Simulation summary

[DFT-r2SCAN] GaN in F-43m, slip by 1/2[110] on (001), between atomic planes 1.12 Å apart: modulus of the Burgers vector for this slip = 3.181 Å
[DFT-r2SCAN] tetragonal TiAl (titanium aluminide) in No. 123, slip by 1/6[11-2] on (111), εxx = εyy = +2%, with x and y in the plane: modulus of the Burgers vector for this slip = 1.680 Å
[DFT-r2SCAN] cubic CdTe (cadmium telluride) in No. 216, slip by 1/6[11-2] on (111), glide set, ε∥ = −2% (biaxial, in the slip plane, tension positive): modulus of the Burgers vector for this slip = 2.624 Å
[DFT-r2SCAN] hexagonal Ru (ruthenium) in No. 194, slip by 1/3[-12-10] on (10-10), 3% tensile strain normal to the plane, including the work done against the constant normal stress: modulus of the Burgers vector for this slip = 2.704 Å